Calculated properties

Task: estimate the rev-vdW-DF2 result for the reaction SiH3CH3* → SiH2CH3* + H* on Si-terminated tetragonal MoSi2(112) precovered with 4.0 N(CH3)2 per nm² (1.24 nm² cell) (remark: not checked against measurements).
Answer: reaction energy with each species adsorbed separately -0.34 eV

Q: What does RPBE give for diffusion of the Al self-interstitial along the coincidence interface of RuAl(110) with Ti-terminated TiN(111) (matched at 13:21 surface cells, rotated by 11.3°, TiN strained by 1.7% and -1.2%) (remark: the same calculation in r2SCAN missed its lab check; an idealized interface; the defect's lowest form includes an antisite, and might come apart; may depend on the cell's width; a path might leave an antisite behind)?
A: The migration barrier in the easiest direction minus the bulk's, plus the segregation energy is -0.92 eV.

Q: What does RPBE//r²SCAN+rVV10 give for the removal of one surface atom as AlCl3(g) on initially bare a-Al2O3 after replacement of 5.4 O/nm² with Cl (2 Cl per O replaced) (cell area 1.11 nm²) (remark: not checked against measurements; a rebuilt layer, which a real surface needn't reach; an upper bound; one patch of a glass that a learned potential made)?
A: The E_rem, lowest value among the sites found, any ligands sourced from the surface is 0.59 eV.

Q: What does PBEsol ΔSCF on r²SCAN+rVV10 geometries give for a Br atom (no bond to the surface; accepting 3 H bonds from N) of reacted HBr (split into Br (with no bond to the surface) and H (on N)) on β-Si3N4(0001) with 6.0 Si-H and 6.0 NH per nm² (areal coverage of 0.67 per square nanometer) (remark: its lab check passed, but had no case like this; other products may be lower)?
A: The E_B(Br 3d5/2) (adsorbate-free surface E_vac = 0, calibrated to one experimental line) is 71.64 eV.